an As vacancy with added F near the interface of Al2O3 on In-terminated InAs(001), 2.0 Å into the InAs from interface 1, the upper cation-terminated (001) face of InAs against Al2O3
functional: HISS
remark: one site in one model; shallow levels aren't counted; includes a wider rearrangement of the stack; its depth differs with its charge
stable charge state across the InAs band gap: 2 e